Calculated properties

At the PET-OMAD-S (machine-learned potential) level, trigonal SnRbSb in #156 shows an energy of formation of -0.33 eV/atom. At the vdW-DF-C09 level, CdZnTe2 in R3m shows an energy of formation of -0.26 eV/atom. According to PBEsol, Sc2Co4BCSi2 in Amm2 has an energy of formation of -0.65 eV/atom. At the r2SCAN level, IrSn2 in I4/mcm shows an energy of formation of -0.18 eV/atom. At the LDA level, TlZnF3 in Pm-3m shows an energy of formation of -2.38 eV/atom. According to PBEsol, tetragonal ZnMgSi₂Sb₄ in #82 has an energy of formation of 0.03 eV/atom. According to WC, InGa3As4 in P-43m has an energy of formation of -0.28 eV/atom. According to AM05, cubic TlAuScLi in #216 has an energy of formation of -0.47 eV/atom. At the optB86b-vdW level, PbWO5 in Cm (remark: doubtful: it includes the strain energy of another functional's geometry) shows an energy of formation of -1.61 eV/atom. According to PET-OMAD-S (machine-learned potential), tetragonal AlZnMg₄ in #97 has an energy of formation of -0.02 eV/atom. At the r2SCAN+D3(BJ) level, monoclinic VHfSe₄ in #10 shows an energy of formation of -1.15 eV/atom. At the HSE06 level, tetragonal Ti₂N₂S in #139 shows an energy of formation of -1.47 eV/atom. At the rVV10 level, Cd2Cl3Br in Pmm2 shows an energy of formation of -1.20 eV/atom. At the r2SCAN level, In2Al2N3P in Pmm2 shows an energy of formation of -0.54 eV/atom. According to LDA, TiCrRu4Ir2 in Cmmm (remark: doubtful: it includes the strain energy of another functional's geometry) has an energy of formation of -0.21 eV/atom. At the r2SCAN level, tetragonal NiIrY₂B₂N₂ in #115 shows an energy of formation of -1.31 eV/atom. At the LDA level, orthorhombic Al₂PtCu in #47 shows an energy of formation of -0.61 eV/atom. At the PBEsol level, tetragonal PdHf₂ in #140 shows an energy of formation of -0.46 eV/atom. At the HSE06 level, V6CN2 in P-31m shows an energy of formation of -0.95 eV/atom. According to HSE06, HfMoN in P4/nmm has an energy of formation of -1.21 eV/atom. At the PBEsol level, cubic potassium lithium sulfate in #216 shows an energy of formation of -1.95 eV/atom. At the r2SCAN+D3(BJ)-ATM level, triclinic Ga₂Si₂S₃O₃ in #1 (remark: doubtful: it includes the strain energy of another functional's geometry) shows an energy of formation of -1.42 eV/atom. At the SOGGA11 level, rhombohedral Al₇GaN₄Sb₄ in #160 (remark: doubtful: it includes the strain energy of another functional's geometry) shows an energy of formation of -0.51 eV/atom. At the r2SCAN+D3(BJ)-ATM level, orthorhombic In₄NSb₃ in #25 shows an energy of formation of -0.01 eV/atom.